Computed values

| crystal | space group | system | functional | remark | result |
|---|---|---|---|---|---|
| CrB-type YGe | Cmcm | - | PET-MAD-S 1.6 (machine-learned potential) | - | cell volume per atom 22.9 Å3/atom |
| Cu3FeSe2S2 | P-42m, tetragonal | superlattice, 2/2 stacking | HSE | - | magnetization M 0.38 Bohr magnetons per atom |
| ReWTe4 | P-6m2, hexagonal | superlattice, 1/1 stacking | LDA | - | theoretical band-gap energy 0.00 eV |
| PbSnSe2 | - | two-dimensional crystal, bilayer, 180° twist, Pb on top of Se | HISS | - | theoretical band-gap energy 0.00 eV |
| Y2PtAl | Amm2, orthorhombic | - | GGA-PBEsol | - | electronic density of states near the Fermi level (within about 0.4 eV) 0.904 states/eV per atom |
| orthorhombic PtSi | Pnma, orthorhombic | - | HSEsol | - | electronic density of states near the Fermi level (within about 0.4 eV) 0.182 states/eV per atom |
| ScCoBC | Pmm2, orthorhombic | superlattice, 1/1 stacking | HSE | - | cell volume per atom 11.0 Å3/atom |
| Pd4Au | Immm | - | EAM (force field) | - | G_VRH 41.96 GPa; isotropic Young's modulus in the Voigt–Reuss–Hill (VRH) scheme 117.0 GPa; maximum zone-centre vibrational frequency of the computational cell 192.9 cm⁻¹; Hill-averaged Poisson ratio 0.394; speed of sound (longitudinal, polycrystalline) 4.192 km/s; transverse elastic wave velocity in the polycrystal 1.754 km/s |
| CaSb2O4 | C2/m, monoclinic | - | r²SCAN | - | strong optical absorption onset E_onset at 10 μm⁻¹ 3.749 eV; optical reflectance for 589 nm light 15.66 %; index of refraction at 589 nm 2.310; k (589 nm) 0.000; index of refraction at 193 nm 2.041; k (193 nm) 1.338 |
| Zr2Mn2GaGeC2 | P-6m2 | 1 + 1 superlattice | AM05 | - | magnetization M 0.31 Bohr magnetons per atom |
| LuScSe4 | P4/nmm, tetragonal | superlattice, 2/2 stacking | GGA-PBEsol | - | electronic density of states near the Fermi level (within about 0.4 eV) 0.167 states/eV per atom |
| MnRhZn2 | P4/mmm, tetragonal | - | HSEsol | - | theoretical band-gap energy 0.00 eV |
| LiSmTeSe | R3m | 1 + 1 superlattice | r²SCAN | doubtful: the run may have ended in a false, metastable or unconverged electronic or spin state | E_f -1.59 eV per atom |
| Ag2SnAsSe2S2 | P1, triclinic | superlattice, 1/1 stacking | r²SCAN+rVV10 | - | electronic density of states near the Fermi level (within about 0.4 eV) 0.375 states/eV per atom |
| Ca2In2S5 | - | two-dimensional crystal | LDA | - | CBM depth below vacuum 5.08 eV |
| NbCrB3 | Amm2, orthorhombic | superlattice, 1/1 stacking | SevenNet-l3i5 (machine-learned potential) | - | G_VRH 124.8 GPa; isotropic Young's modulus in the Voigt–Reuss–Hill (VRH) scheme 325.1 GPa; maximum zone-centre vibrational frequency of the computational cell 1004 cm⁻¹; Hill-averaged Poisson ratio 0.303; speed of sound (longitudinal, polycrystalline) 8.253 km/s; transverse elastic wave velocity in the polycrystal 4.389 km/s |